First-principles data

DFT-r2SCAN predicts that Ru (P63/mmc) (in uniaxial strain normal to (10-10), lateral lattice held) (remark: not checked against measurements; approximate; only a few wavevectors were tested) has a true stress at the onset of the first instability (soft phonon mode) of 45.4 GPa and an engineering strain at which the crystal first becomes unstable in tension of 13.3 %.
HSE06 on r2SCAN geometries predicts that an In atom (with a share of the trapped electrons; neighbours O at 2.23, 2.26, 2.33 and 2.43 Å; nearest metal Zn at 2.97 Å; 3.5 Å from the defect) at interstitial H (charge -1; as a hydroxyl; nearest metals Zn at 2.5 Å, Zn at 2.6 Å, In at 2.7 Å, Ga at 3.0 Å and Zn at 3.0 Å) in amorphous In-Ga-Zn-O (In:Ga:Zn = 1:3:6) (remark: such values missed their lab check, which had only other elements; a learned potential made the glass; it may ionize in a larger cell; metals trap two of the electrons, and in HSE06 such forms are almost never as stable as charge +1; includes a lasting rearrangement of the glass) has a C_Q(¹¹⁵In) of -262 MHz and a quadrupolar asymmetry parameter ηQ of 0.48.